Computed values

Formula	Symmetry	Theory	Volume [Å³ per atom]
rhombohedral LiCr3Mn2O8	No. 166	PBE+U	10.9